crystal & system & functional & remark & QTAIM charge of the Pt atom with the defect in the 0 charge state [e] & QTAIM charge of the Pt atom with the defect in the -1 charge state [e] & QTAIM charge of the Pt atom with the defect in the -2 charge state [e] \\
\hline
2H-molybdenum ditelluride & point defect Pt_Mo & r²SCAN+rVV10 & this charge state isn't settled & -0.53 & -0.55 & -0.55 \\